MgMoSe4 (C2/c, No. 15)
functional: LDA
volume: 23.1 Å³/atom

Ga3Al2Sb5 (I-4m2, No. 119)
functional: PBEsol+D3(BJ)+SOC
volume: 27.9 Å³/atom

Ga4PAsSb2 (Pmm2, No. 25)
functional: PBEsol+D4+SOC
energy of formation: -0.16 eV/atom

CdZn4Se4Te (Imm2)
functional: PBEsol
remark: doubtful
mean electronic relative permittivity: 8.059
long-wavelength refractive index (mean over directions): 2.839

K3Zn2F7 (I4/mmm), +2.4% biaxial strain in the (100) plane, other dimensions held
functional: r2SCAN+D3(BJ)
mean electronic relative permittivity: 2.135
long-wavelength refractive index (mean over directions): 1.461

LaBi2O4Br (P4/mmm, No. 123), +1.6% uniaxial strain parallel to [100]
functional: PBEsol
energy relative to the unstrained cell: 1.665 meV/atom
uniaxial stress, positive in tension: 1.860 GPa

Fe2Si (P-3m1), +2.25% shear strain between [0001] and [11-20]
functional: PBEsol+SOC
density of states within about 0.2 eV of the Fermi level: 0.592 states/eV per atom
largest spin moment on one atom: 2.513 μB
largest orbital moment on one atom, in size: 0.044 μB

MnRh2Al3 (P4/mmm, No. 123)
functional: PBEsol+DMFT
calculated band gap: 0.00 eV

YZn2GaAl (Imm2, No. 44)
functional: r2SCAN
density of states within about 0.2 eV of the Fermi level: 0.189 states/eV per atom
Drude plasma energy (mean over directions): 4.422 eV
resistivity times mean free path, ρλ (mean over directions): 22.75 10⁻¹⁶ Ω m²

Co4Rh (I4/m, No. 87)
functional: r2SCAN
density of states within about 0.4 eV of the Fermi level: 0.823 states/eV per atom
spin polarisation near the Fermi level: -64.39 %
highest zone-centre vibration of the computed cell: 251.1 cm⁻¹
largest spin moment on one atom: 2.022 μB

Al6P2AsSb3 (P3m1, No. 156)
functional: mTASK
mean electron mass: 0.37 m_e

BaSrAu2P2 (P-3m1), on the lattice of BaSrAg2P2
functional: PBEsol
calculated band gap: 0.00 eV

K2PbHgCl6 (R3, No. 146)
functional: PBEsol
static permittivity: 13.1

ZrAgCu (P-6m2, No. 187)
functional: r2SCAN+rVV10
energy of formation: -0.07 eV/atom

Zn2Si (Fm-3m, No. 225)
functional: BEEF-vdW
highest zone-centre vibration of the computed cell: 285.6 cm⁻¹

InAl3N3As (Pm, No. 6)
functional: PET-OMAD-S (machine-learned potential)
elastic Debye temperature: 464.5 K